{"compound": "V6GaAl5", "space_group": "C2/m", "method": "DFT (PBEsol)", "density of states within about 0.4 eV of the Fermi level [states/eV per atom]": 0.697}